Computed values

ordered Cs<sub>2</sub>Te<sub>0.5</sub>Se<sub>2.5</sub> (No. 8) by WC (remark: doubtful: it includes the strain energy of another functional's geometry) -> alloy formation enthalpy from the Cmc21 parent compounds Cs<sub>2</sub>Te<sub>3</sub> and Cs<sub>2</sub>Se<sub>3</sub> -26.42 meV atom⁻¹
Cs4Te3Se3 (P1) by DFT (PBEsol) -> alloy formation enthalpy from the Cmc21 parent compounds Cs<sub>2</sub>Te<sub>3</sub> and Cs<sub>2</sub>Se<sub>3</sub> -34.30 meV atom⁻¹